{"compound": "clean Ru(0001) surface", "system": "tetrakis(ethylmethylamido)hafnium adsorbed on a full inhibitor layer of acetylacetone (enol) (bound by Hacac → C5H7O2* + ½ H2; 2.5 per nm²), less one molecule per cell,, simulation cell cross-section 1.57 nm²", "method": "transition-state theory on rev-vdW-DF2//r2SCAN+rVV10", "remark": "not checked against measurements; with estimated vibrations", "Ea(molecular desorption, 250 °C) in the Arrhenius rate law [eV]": 1.00, "lg(k_des/s⁻¹), molecular desorption, T = 150 °C": 8.5, "lg(k_des/s⁻¹), molecular desorption, T = 250 °C": 10.8, "lg(k_des/s⁻¹), molecular desorption, T = 350 °C": 12.3}
{"compound": "free-standing (101) slab of polar orthorhombic (Pca21) HfO2 with 8 cation layers", "system": "bulk P ∥ c, 1 × [substitutional N_O on the +P face, H⁺(ads) on the −P face] per 36 Å² cell", "method": "r2SCAN on r2SCAN+rVV10 geometries", "remark": "not checked against measurements; sensitive to the arrangement of H", "vacuum level difference between the polar faces (positive minus negative) [eV]": 0.75}
{"compound": "(101)-oriented α-cristobalite SiO2 with a single-silanol surface concentration of 4.9 × 10¹⁴ cm⁻²", "system": "Ga atom (in C2H6Ga; bonded to 2 C, and to 2 O of the surface) of the adsorbed product of the step O-H* + GaMe3 → O-GaMe2* + CH4, θ = 0.61 nm⁻²", "method": "r2SCAN ΔSCF on r2SCAN+rVV10 geometries", "remark": "its lab check passed, but had no case like this; its calibration, in a metal, may not carry over; the product may have lower forms", "Ga 2p3/2 core-electron binding energy (CEBE) from the adsorbate-free substrate's vacuum level on a scale anchored to one measured line [eV]": 1122.96}
{"compound": "Ca/Zr co-doped rocksalt AlN with 25% Ca and 25% Zr on the cation sites", "system": "zero external stress, random alloy modelled by one Al24Ca12Zr12N48 SQS", "method": "LDA", "remark": "not checked against measurements", "lattice parameter a [Å]": 4.416}
{"compound": "F-doped rutile TiO2 with 4 F replacing O and 1 Ti vacancy per 16 formula units", "system": "stress-free P1 cell, most stable atomic arrangement found, axes from the ideal rutile unit cell (a ≤ b)", "method": "LDA", "remark": "the same calculation in r2SCAN+rVV10 missed its lab check; the cell is polar, so this may be a frozen ferroelectric's response; undoped rutile TiO2 comes out much too soft", "ω_soft (E ∥ a) [cm-1]": 81, "ω_soft (E ∥ b) [cm-1]": 78, "frequency of the soft mode polarized along c [cm-1]": 80, "ratio of the soft-mode dielectric strength to the ionic permittivity along a": 0.12, "fractional soft-mode contribution to ε_ion along b": 0.21, "fractional soft-mode contribution to ε_ion along c": 0.20}
{"compound": "amorphous InGaZnO4", "system": "O atom (bonded to 1 Ga and 2 Zn; 3.55 Å from the defect) at an O vacancy (charge +2; the missing O was bonded to 1 In, 1 Ga and 1 Zn; nearest metals In at 2.1 Å, Zn at 2.2 Å, Ga at 2.4 Å, Zn at 2.9 Å and Zn at 3.0 Å)", "method": "r2SCAN", "remark": "not checked against measurements; a learned potential made the glass; without the cell's charged background, about 0.2 eV higher per unit of positive charge; with the core hole its sign may differ", "initial-state O 1s core-level shift (CLS) from the mean O binding energy in the defect-free film [eV]": -0.20, "initial-state O 1s core-level binding energy shift relative to the same atom in the defect-free structure [eV]": -0.21}
{"compound": "titanium trialuminide", "space_group": "No. 139", "system": "Ti self-interstitial (Ti_i), TiAl3 prototype, Pearson symbol tI8", "method": "PBEsol + dilute-defect thermodynamics", "remark": "not checked against measurements; a host atom left its site as it relaxed; may not be converged with the cell's size", "effective defect formation energy in the stoichiometric compound at low temperature [eV]": 4.15}
{"compound": "adsorbed H2O on Si-terminated Mo3Si(110)", "method": "rev-vdW-DF2", "remark": "this method missed its lab check on binding energies", "G_ads (harmonic), 10 Pa, 200 °C [eV]": 0.53, "G_ads (harmonic), 10 Pa, 300 °C [eV]": 0.75, "G_ads (harmonic), 10 Pa, 400 °C [eV]": 0.96}
{"compound": "bixbyite In2O3", "space_group": "Ia-3", "system": "Bi on In's site, on the In site with 6 O neighbours at a mean 2.19 Å, net spin 1 μB at charge +1 and 0 μB at charge 0", "method": "HSE06", "remark": "such values missed their lab check", "E(q = +1, Req of q = 0) − E(q = +1, Req of q = +1) [eV]": 0.76, "Huang–Rhys factor S for relaxation in charge state +1 from the geometry of charge state 0": 14, "effective mode energy in charge state +1, one-dimensional +1/0 configuration coordinate [meV]": 48, "E(q = 0, Req of q = +1) − E(q = 0, Req of q = 0) [eV]": 0.73, "Huang–Rhys factor S for relaxation in charge state 0 from the geometry of charge state +1": 14, "effective mode energy in charge state 0, one-dimensional +1/0 configuration coordinate [meV]": 48}
{"compound": "indium zinc oxide (amorphous, 1 In per 1 Zn)", "system": "In atom (bonded to 6 O; 2.43 Å from the defect) at interstitial H (charge -1; as a hydroxyl; nearest metals Zn at 2.0 Å, In at 2.4 Å, In at 2.7 Å, In at 2.7 Å and In at 3.0 Å)", "method": "r2SCAN", "remark": "not checked against measurements; a learned potential made the glass; metals trap two of the electrons, and in HSE06 such forms are almost never as stable as charge +1; without the cell's charged background, about 0.2 eV higher per unit of positive charge; with the core hole its sign may differ", "initial-state In 1s core-level shift (CLS) from the mean In binding energy in the defect-free film [eV]": 0.07, "initial-state In 1s core-level binding energy shift relative to the same atom in the defect-free structure [eV]": 0.05}
{"compound": "InMe3 adsorbed on Si(110), with one H on each top Si atom", "system": "0.80 intact molecules per nm²", "method": "r2SCAN+rVV10", "remark": "not checked against measurements", "energy of adsorption, negative when adsorption is favorable [eV]": -0.46}
{"compound": "CaF2 (111) surface", "system": "reaction Ca* + 2 F* + 2 NH3(g) → Ca vacancy + CaF2(NH3)2(g) at a top Ca atom (originally bonded to 7 F), 1.52 nm^2 surface supercell", "method": "RPBE//r2SCAN+rVV10", "remark": "not checked against measurements", "overall reaction energy, normalized per atom removed [eV]": 3.30}
{"compound": "the aqueous cleavage of the Si-Si bond of SiH2(OH)-SiH2OH (a cluster model of silicon) by HF", "system": "3 further explicit waters, etchant at 1 mol/L, associative path", "method": "DLPNO-CCSD(T)/CBS//B3LYP-D4 plus ωB97M-V/SMD solvation", "remark": "this method missed its lab check", "free energy of the product complex with respect to the isolated reactants at 25 °C [kJ/mol]": -116.9}
{"compound": "a free-standing (-111) film of 5 cation layers cut from monoclinic (P21/c) Hf0.5Zr0.5O2", "system": "Hf and Zr in alternate planes, with 1 H2O taken up on each face per 44 Å² cell", "method": "one-shot HSE06 on r2SCAN+rVV10 orbitals and geometries", "remark": "this method missed its lab check; sensitive to the arrangement of H; the k-mesh can miss a band edge", "ionization energy from the bulk VBM at the surface with the higher vacuum level [eV]": 7.75, "E_vac − E_VBM(bulk) on the side with the lower vacuum level [eV]": 7.18}
{"compound": "hydrogenated amorphous silicon nitride (a-SiN:H, 20 at.% H, Si44N62H26 supercell)", "system": "reaction Si-N + HF → Si-F + H-N of one molecule with one Si-N bond, for one 1.76 Å bond chosen as representative, with 4 N around the Si under attack and 1 H plus 2 Si around the leaving N, at 103° and 121° to the bond", "method": "r2SCAN+rVV10", "remark": "the glass is a bond-switching model; the attacked bond doesn't fully break", "zero-point energy (ZPE) contribution to the transition state energy, referenced to the isolated molecule and the empty glass [eV]": 0.05, "ZPE correction to ΔE_rxn (relative to the separated gas molecule and glass) [eV]": 0.16}
{"compound": "phosphorus adatom layer on the silicon-terminated CoSi2(111) surface", "system": "cell cross-section 1.12 nm^2", "method": "optB88-vdW//rev-vdW-DF2", "remark": "not checked against measurements", "mean formation energy per adsorbate at 16.1 per nm², against PH3(g) and H2(g) [eV]": -0.41}
{"compound": "polar Pca2_1 ZrO2(001) slab between the (0001) faces of two rhenium electrodes shorted together", "system": "8 cation planes thick, hcp Re strained to fit the film, abrupt single-domain model, polarization counted from cubic fluorite, at the interface that the polarization points toward", "method": "r2SCAN+rVV10", "remark": "not checked against measurements; the electrode is strained by up to 6.0%", "areal density of O(film)–Re(electrode) contacts [per nm²]": 7.5, "shortest O(film)–Re(electrode) distance [Å]": 2.14, "mean interfacial bond length between film O and electrode Re [Å]": 2.15, "areal density of Zr(film)–Re(electrode) contacts [per nm²]": 30.0, "shortest Zr(film)–Re(electrode) distance [Å]": 2.87, "mean interfacial bond length between film Zr and electrode Re [Å]": 3.22}
{"compound": "amorphous Al2O3 between TiN(001) electrodes", "system": "Al atom (bonded to 6 O at 1.87 to 2.19 Å; 3.9 Å into the amorphous Al2O3 from the electrode's outer plane) in a stack", "method": "LAK ΔSCF on r2SCAN geometries", "remark": "atoms' shifts narrowly missed their lab check; one small model of the interface; the stack has a lower, rebuilt form; the shift's zero is unsure by a few tenths of an eV; the frozen core made Al's shifts 12% off in test molecules", "core-level shift (CLS) of Al 2p from its mean binding energy in amorphous Al2O3 between 3 and 5.5 Å from the metal [eV]": 0.09}
{"compound": "clean Ge(001)-2×1", "system": "band of the wag of SiH2 bonded to Ge and Si (mixed with the twist of SiH2 bonded to Ge and Si; one mode per cell) at the reacting site after the step Si2H6(g) → Si2H5* + H* (at neighbouring atoms of two dimers in one row (bare Ge and bare Ge)), 2.6 nm² cell", "method": "rev-vdW-DF2", "remark": "the product may have lower forms", "harmonic frequency [cm-1]": 635}
{"compound": "clean TiN(100) surface", "system": "(2,4-dimethylpentadienyl)(ethylcyclopentadienyl)ruthenium adsorbed on a full inhibitor layer of acetylacetone (enol) (bound by Hacac → C5H7O2* + ½ H2; 3.4 per nm²), less one molecule per cell,, simulation cell cross-section 1.78 nm²", "method": "r2SCAN+rVV10", "remark": "not checked against measurements; its electronic state is in doubt", "E_ads of the molecule (negative = bound) [eV]": -0.60}
{"compound": "gaseous TaF4(thf)", "system": "name: tetrafluoro(tetrahydrofuran)tantalum", "method": "ωB97M-V//ωB97X-D3(BJ)", "remark": "not checked against measurements", "adiabatic ionization energy [eV]": 6.04}
{"compound": "gas-phase reaction CH3C(O)OH + Si(OCH3)(OSiH3)3 → Si(OH)(OSiH3)3 + CH3OC(CH3)O", "system": "second reactant: a molecular model of a methoxy group; surface modeled: silica", "method": "ωB97X-D3(BJ)", "change in entropy from reactants to products at 298 K and 1 bar [J/(mol K)]": 0.5, "vibrational zero-point term in ΔrH [kJ/mol]": -1.3}
{"compound": "Zn_Al substitution at the (101)[010] STGB in θ-CuAl2", "system": "with 4.34 solute atoms per square nanometre", "method": "r2SCAN + Landauer transport", "remark": "this method missed its lab check on pure metals' clean boundaries; a lower structure of the clean boundary exists; may not be converged", "change in specific resistance relative to the clean grain boundary [fΩ m²]": -0.070, "resistance-area product [fΩ m²]": 0.599, "mean probability of electron backscattering at the interface [%]": 36.9, "areal Landauer conductance [×10¹⁵ S/m²]": 0.6162}
{"compound": "free pair of neutral aluminum and tin atoms", "system": "lowest electronic state obtained, classical binary collision, repulsive part of the potential only, aluminum on tin at rest, incident energy in the lab frame", "method": "scalar-relativistic r2SCAN", "remark": "not checked against measurements; the basis may hold a barely bound electron too tightly", "cross-section for nuclear stopping at an energy of 3682 eV [eV Å²]": 619}